Calculated properties

Ba2TiTaO6 (space group P4/mmm, no. 123) (-0.75% (001) biaxial strain) was studied in vdW-DF-cx, where its density of states within about 0.2 eV of the Fermi energy equals 0.210 states/eV per atom, its strain energy per atom equals 1.919 meV atom⁻¹ and its average of the two in-plane principal stresses (tension taken as positive) equals -3.092 GPa.
ZrNiSn (space group P-62m, no. 189) was studied in PBE, where its density of states within about 0.2 eV of the Fermi energy equals 0.572 states/eV per atom.
KLaNb2O6 (space group P4/mmm) was studied in AM05, where its density of states within about 0.2 eV of the Fermi energy equals 0.287 states/eV per atom.
Ti2ZrS3Se3 (space group P3m1, no. 156) was studied in PBE+D3(BJ), where its density of states within about 0.2 eV of the Fermi energy equals 0.226 states/eV per atom.
CoCu (space group P-6m2) (+2% uniaxial strain along [11-20]) was studied in LDA, where its density of states within about 0.2 eV of the Fermi energy equals 1.041 states/eV per atom, its Fermi-surface average of vF equals 3.120 10⁵ m/s, its spin polarisation of the electronic states near the Fermi level equals -68.09 %, its maximum local spin moment equals 1.560 μ_B, its strain energy per atom equals 2.768 meV atom⁻¹ and its uniaxial stress (tension positive) equals 3.674 GPa.
Within PBE+D3(BJ), SbTaP2I2 (space group P-6m2, no. 187) is found to have a density of states within about 0.2 eV of the Fermi energy of 0.452 states/eV per atom.
Within MS2, δ-WN (space group P-6m2) is found to have a density of states within about 0.2 eV of the Fermi energy of 0.497 states/eV per atom and a Fermi-surface average of vF of 7.270 10⁵ m/s.
Au2AgSn (space group P-6m2, no. 187) (+1% (0001) biaxial strain) was studied in LDA, where its density of states within about 0.2 eV of the Fermi energy equals 0.477 states/eV per atom, its strain energy per atom equals 0.499 meV atom⁻¹ and its average of the two in-plane principal stresses (tension taken as positive) equals 0.158 GPa.
Ag2CuGe (space group P3m1) (at 5 GPa) was studied in vdW-DF2 (remark: doubtful: the k-mesh, or the interpolation on it, may be too coarse), where its density of states within about 0.2 eV of the Fermi energy equals 0.326 states/eV per atom and its Fermi-surface average of vF equals 9.490 10⁵ m/s.
Within PBE, Ta2CGe (space group R-3m, no. 166) is found to have a density of states within about 0.2 eV of the Fermi energy of 0.571 states/eV per atom and a Fermi-surface average of vF of 5.727 10⁵ m/s.
LiNbSe3 (space group R-3c, no. 167) (under 1 GPa) was studied in r²SCAN, where its density of states within about 0.2 eV of the Fermi energy equals 0.128 states/eV per atom.
ZrWMo (space group Imma, no. 74) was studied in vdW-DF-C09, where its density of states within about 0.2 eV of the Fermi energy equals 0.507 states/eV per atom.
Ba2TiNbO6 (space group P4/mmm) (at 10 GPa) was studied in AM05, where its density of states within about 0.2 eV of the Fermi energy equals 0.183 states/eV per atom.
CuCd4Sb3 (space group P-6m2) (at 1 GPa) was studied in PBE, where its density of states within about 0.2 eV of the Fermi energy equals 0.433 states/eV per atom.
MgHfSc2 (space group Pmm2, no. 25) (under 8 GPa) was studied in SCAN, where its density of states within about 0.2 eV of the Fermi energy equals 1.155 states/eV per atom.
AlB2-type YSi2 (+3% (0001) biaxial strain) was studied in rSCAN, where its density of states within about 0.2 eV of the Fermi energy equals 0.577 states/eV per atom, its strain energy per atom equals 18.28 meV atom⁻¹ and its average of the two in-plane principal stresses (tension taken as positive) equals 5.235 GPa.
Within r²SCAN, LiNi2Sn (space group Fm-3m) is found to have a density of states within about 0.2 eV of the Fermi energy of 0.598 states/eV per atom and a Fermi-surface average of vF of 5.460 10⁵ m/s.
Within LDA, RhIrO4 (space group Cmmm, no. 65) is found to have a density of states within about 0.2 eV of the Fermi energy of 0.505 states/eV per atom.
Within WC, V2AlC MAX phase (space group P6_3/mmc, no. 194) (under uniaxial strain of +2.4% in the [11-20] direction) is found to have a density of states within about 0.2 eV of the Fermi energy of 0.577 states/eV per atom.
Within PBE, NbMoN2 (space group P-3m1, no. 164) (+3% uniaxial deformation along [0001], cell otherwise fixed) is found to have a density of states within about 0.2 eV of the Fermi energy of 0.430 states/eV per atom and a uniaxial stress (tension positive) of 21.18 GPa.
Within LDA, ZrSSe (space group P-6m2) (remark: doubtful) is found to have a density of states within about 0.2 eV of the Fermi energy of 0.275 states/eV per atom.
Within AM05, TiAl (space group P-6m2, no. 187) is found to have a density of states within about 0.2 eV of the Fermi energy of 1.239 states/eV per atom and a Fermi-surface average of vF of 2.980 10⁵ m/s.
Within r²SCAN, RhCu (space group P-6m2, no. 187) is found to have a density of states within about 0.2 eV of the Fermi energy of 0.987 states/eV per atom, a Fermi-surface average of vF of 3.807 10⁵ m/s, a spin polarisation of the electronic states near the Fermi level of -47.23 % and a maximum local spin moment of 0.580 μ_B.
Within PBEsol, HfZr2Nb2N5 (space group Cm) (+3% uniaxial strain along [010], other dimensions held) is found to have a density of states within about 0.2 eV of the Fermi energy of 0.324 states/eV per atom and a uniaxial stress (tension positive) of 13.69 GPa.
Within PBE, a sheet of ScVTe10 is found to have a density of states within about 0.2 eV of the Fermi energy of 0.383 states/eV per atom, a spin polarisation of the electronic states near the Fermi level of 34.42 % and a maximum local spin moment of 1.129 μ_B.
rock-salt ZrN (space group Fm-3m) (+2% biaxial strain in the (001) plane, other dimensions held) was studied in PBEsol, where its density of states within about 0.2 eV of the Fermi energy equals 0.341 states/eV per atom, its Fermi-surface average of vF equals 9.892 10⁵ m/s, its strain energy per atom equals 19.01 meV atom⁻¹ and its average of the two in-plane principal stresses (tension taken as positive) equals 12.27 GPa.
Within r²SCAN, MgHfH3 (space group Cmcm, no. 63) is found to have a density of states within about 0.2 eV of the Fermi energy of 0.219 states/eV per atom.
Within BLYP, ordered Si0.5Sn0.5 (space group I-4m2, no. 119) (remark: doubtful) is found to have a density of states within about 0.2 eV of the Fermi energy of 0.070 states/eV per atom.
Within PBE, MgAuP (space group P-62m) (on the lattice of MgAgP) is found to have a density of states within about 0.2 eV of the Fermi energy of 0.150 states/eV per atom.
Mg2Co3Cu3C2 (space group P-4m2, no. 115) was studied in WC, where its density of states within about 0.2 eV of the Fermi energy equals 0.590 states/eV per atom.
Ti3VSi4 (space group Pmmm, no. 47) was studied in PBE, where its density of states within about 0.2 eV of the Fermi energy equals 0.620 states/eV per atom.
Within PBE, CoIr2Si6 (space group I4/mmm) is found to have a density of states within about 0.2 eV of the Fermi energy of 0.357 states/eV per atom, a polycrystalline shear modulus in the Voigt-Reuss-Hill approximation of 37.48 GPa, a Hill-averaged Young's modulus of 104.9 GPa, a C11 of 218.7 GPa, a C12 of 126.8 GPa and a C13 of 164.8 GPa.